Computed values

Ti4AlGaC2 (P-6m2), 1:1 superlattice by SCAN => density of electronic states g(E) within roughly 0.4 eV on either side of the Fermi level 0.347 states/eV per atom
Bi2FeRuO6 (R3), 1:1 superlattice by PBEsol => density 9.200 g/cm3, average nearest-neighbour interatomic distance 2.069 angstrom, lattice parameter along the a axis 5.618 angstrom, c lattice constant 13.29 angstrom, average distance from Ru to its 6 nearest neighbors 2.023 angstrom, average distance from Fe to its 6 nearest neighbors 2.038 angstrom
SnBiSbTe4, free-standing 2D crystal, bilayer, one layer rotated by 180°, Te directly above Bi by r2SCAN+rVV10 (remark: doubtful) => ionization energy 5.15 eV
Mn2NiCuBiSb (Pmm2), 1:1 superlattice by PBEsol => density 8.686 g/cm3, average nearest-neighbour interatomic distance 2.565 angstrom, lattice parameter along the a axis 4.219 angstrom, cell length b 4.228 angstrom, c lattice constant 6.033 angstrom, average distance from Sb to its 10 nearest neighbors 2.821 angstrom
stannic sulfide, free-standing 2D crystal, 2L, parallel, top-layer S over bottom-layer Sn by HSE06 => E_vac − E_CBM 5.15 eV
In3GaTe2SeS (P3m1), 1:1 superlattice by LDA (remark: doubtful: it includes the strain energy of another functional's geometry) => E_f -0.36 eV/atom
stannic selenide (I-42d) by LAK (remark: doubtful: it includes the strain energy of another functional's geometry) => E_f -0.35 eV/atom; vs experiment: SnSe2 (P-3m1): formation enthalpy -121.34 kJ/mol
hafnium(IV) chloride (P2/c) by vdW-DF-cx => E_f -2.12 eV/atom; vs experiment: formation enthalpy -237 kcal/mol, or -2.06 eV/atom (298 K)
CoCuAl2 (P4/mmm) by PW91 => density of electronic states g(E) within roughly 0.4 eV on either side of the Fermi level 0.409 states/eV per atom, spin polarization around the Fermi energy 1.01 %, maximum spin magnetic moment on a single atom 0.417 Bohr magnetons
Zn4Se2TeS (Pm), 1 + 1 superlattice by optB88-vdW => E_f -0.61 eV/atom
ScSbSe2Te, sheet, two layers, parallel, Te over Se by LDA (remark: doubtful) => ionization energy 4.23 eV
HfSeTe, free-standing 2D crystal by r²SCAN => calculated band gap 0.00 eV
BaSrMn2O6 (P-3m1), 2:2 superlattice by r²SCAN (remark: not the ground state) => net magnetic moment μ 0.60 Bohr magnetons per atom
PbSnSTe (R3m) by PBE (remark: doubtful: the gap is so narrow that the bands may be inverted) => hole conductivity effective mass (directional harmonic mean) 0.105 mₑ
Pb2HfTiN4 (Cm), 1:1 superlattice by PBEsol => average distance from Ti to its 4 nearest neighbors 1.920 angstrom, average distance from Hf to its 4 nearest neighbors 2.048 angstrom
Cd2Hg2SeSTe2 (Pmm2), 2:2 superlattice by PBE (remark: doubtful: it includes the strain energy of another functional's geometry) => E_f -0.34 eV/atom